DFT results

1. wolframite-type ScTaO4: r²SCAN wavenumber ν̃ of the most intense IR line 290 cm⁻¹, maximum IR mode intensity 1257 km/mol, total infrared absorption intensity 8178 km/mol, highest polar longitudinal optical phonon frequency 835 cm⁻¹
2. KTeOF3 (P42/n): r²SCAN wavenumber ν̃ of the most intense IR line 374 cm⁻¹, maximum IR mode intensity 313 km/mol, total infrared absorption intensity 1918 km/mol, highest polar longitudinal optical phonon frequency 708 cm⁻¹
3. orthorhombic LuFeO3 (Pnma): r²SCAN+U and HSE06 wavenumber ν̃ of the most intense IR line 323 cm⁻¹, maximum IR mode intensity 910 km/mol, total infrared absorption intensity 4838 km/mol, highest polar longitudinal optical phonon frequency 676 cm⁻¹
4. ScWN3 (R3c): r²SCAN wavenumber ν̃ of the most intense IR line 183 cm⁻¹, maximum IR mode intensity 3357 km/mol, total infrared absorption intensity 16192 km/mol, highest polar longitudinal optical phonon frequency 866 cm⁻¹